{"formula": "thermal atomic layer deposition of Mo on Mo(110) from MoCl5 and H2, with MoCl5 dosed first", "case": "doses: 10 Pa for 2 s then 100 Pa for 10 s, with 5 s purges", "xc": "a mean-field microkinetic model on r2SCAN+rVV10//rev-vdW-DF2 (worse than guessing on published processes)", "remark": "this model missed its lab check; no growth of Mo, with solid MoCl2 favoured; that may be false, as this functional puts deposition too far uphill", "net Mo growth per cycle (100 °C) [atoms/nm²]": 0.00, "net Mo growth per cycle (200 °C) [atoms/nm²]": 0.00}